Within HSE, triclinic AgZn<sub>3</sub>GaS<sub>5</sub> (silver zinc gallium sulfide) [P1] is found to have an electronic permittivity of 5.33, a lowest optical vibration at Γ of 50 cm⁻¹ and a highest vibration at Γ, with the longitudinal shift of 385 cm⁻¹.
tetragonal ZnIn<sub>2</sub>SnP<sub>4</sub> (zinc indium tin phosphide) [I-42m] was studied in r²SCAN, where its electronic permittivity equals 10.15, its lowest optical vibration at Γ equals 77 cm⁻¹, its highest vibration at Γ, with the longitudinal shift equals 354 cm⁻¹ and its largest principal static permittivity equals 12.82.